First-principles data

[DFT-r2SCAN] Tb₅Si₃C (P6₃/mcm): density = 7.32 g/cm³
[r²SCAN+rVV10] CuHg2GaTe4 (I-42m): quadrupole coupling size (Ga) = 5.35 MHz, highest NQR line (Ga) = 2.67 MHz, field gradient Vzz (Te) = 18.6 ×10²¹ V/m², field gradient's asymmetry (Te) = 0.65
[DFT-r2SCAN] delafossite InCuO₂ (R3̄m): mean Bader basin volume (Cu) = 17.3 Å³, mean Bader basin volume (In) = 11.8 Å³, mean Bader basin volume (O) = 12.8 Å³
[r²SCAN + spin-orbit coupling] AlBi₂Te₂BrCl₄ (C2/c): r2SCAN gap with the coupling = 0.44 eV
[DFT-r2SCAN] AlMgCa (Imma): computed band gap = 0.00 eV
[DFT-r2SCAN] In₅AuRh₄ (P4/mmm): bulk modulus = 150 GPa
[DFT-r2SCAN] AlPd₆Mn (P4/mmm): mean Bader basin volume (Mn) = 10.9 Å³, mean Bader basin volume (Pd) = 16.5 Å³, mean Bader basin volume (Al) = 7.1 Å³
[DFT-r2SCAN] RbAg2Hg2F7 (Immm): formation energy = -1.64 eV/atom
[r²SCAN+rVV10] Tl2OsBr2Cl4 (C2/m): electron mass (at 9° from the normal to the ab plane) = 2.8 m_e, electron mass (along b) = 5.0 m_e, electron mass (at 9° from a) = 9.2 m_e
[DFT-r2SCAN] Mn₄HfP₂ (P4₂/mnm): resistivity times mean free path along worst axis = 28.8 ×10⁻¹⁶ Ω m²
[DFT-r2SCAN] Hf2ON2 (P1): cohesive energy with spin-orbit coupling = 7.35 eV/atom
[DFT-r2SCAN] NiSeS (P2₁3): electron effective mass = 2.20 m_e
[DFT-r2SCAN] RuMg₂Ca (Cmcm): field gradient Vzz (Ca) = 2.66 ×10²¹ V/m², field gradient's asymmetry (Ca) = 0.90, quadrupole coupling size (Ca) = 2.62 MHz, highest NQR line (Ca) = 0.513 MHz, field gradient Vzz (Mg) = 1.54 ×10²¹ V/m², field gradient's asymmetry (Mg) = 0.44
[DFT-r2SCAN] Fe₃Mo₂Si (P6₃/mmc): colour CIELAB (L*) = 80, colour CIELAB (a*) = 2, colour CIELAB (b*) = 2, colour CIELAB (C*) = 3
[DFT-r2SCAN] Sc₃Cu₂KSe₆ (C2/m): distance to the next valence band = 0.24 eV
[r²SCAN+rVV10] K₅CsO₂I₂ (Cmmm): electron effective mass = 0.37 m_e
[DFT-r2SCAN] Al₅As₃Se₃ (Pmm2): distance to the next valence band = 0.51 eV
[r²SCAN+rVV10] CdAgK₂Cl₅ (Cmc2₁): mean Bader basin volume (K) = 20.4 Å³, mean Bader basin volume (Ag) = 22.3 Å³, mean Bader basin volume (Cd) = 16.3 Å³, mean Bader basin volume (Cl) = 30.0 Å³
[DFT-r2SCAN] Au₃Pd₆Ni₂ (P1̄): resistivity times mean free path along worst axis = 17.1 ×10⁻¹⁶ Ω m², spin polarisation of current = 52 %
[DFT-r2SCAN] IrNiHf₂ (P2₁/m), Mössbauer signal from 193Ir nuclei: isomer shift against Ir metal (Ir) = 2.41 mm/s
[DFT-r2SCAN] LaY2Al6 (P6/mmm): permittivity at 633 nm (ε1) = 4.6, permittivity at 633 nm (ε2) = 25
[DFT-r2SCAN] ZrIr₂Ge (Cmcm): formation energy = -0.75 eV/atom
[DFT-r2SCAN] Zn₅Ir₂La₅ (C2/m): bulk modulus = 56 GPa
[DFT-r2SCAN] MgInTiS4 (Imma): electrons per atom (filled shells, In 5s) = 0.9, band centre from the valence band top (filled shells, In 5s) = -7.24 eV, electrons per atom (filled shells, In 5p) = 1.6, electrons per atom (filled shells, Ti 3d) = 2.5, band centre from the valence band top (filled shells, Ti 3d) = -2.53 eV, electrons per atom (filled shells, S 3p) = 4.9